DFT results

a monolayer of NbOI$_2$-type NbOFCl (Cl and F on alternate bridges, with the metals paired across Cl) (relaxed from a polar start) was studied in DFT-LDA (remark: the same calculation in r2SCAN+rVV10 missed its lab check; it has no polar well; another form is lower than the polar one), where its polar displacement of the metals along the metal-oxygen chain axis equals 0.025 Å.